First-principles data

ZnIn2S4 (space group Cm); GGA-PBE; magnetization M 0.00 μ_B/atom
BaCr2F7 (barium chromium fluoride) (space group #9); r²SCAN; magnetization M 0.00 μ_B/atom
Al3BO6 (space group P-1); r2SCAN+U; magnetization M 0.00 μ_B/atom
LiHfIrSn (space group F-43m); r²SCAN; magnetization M 0.00 μ_B/atom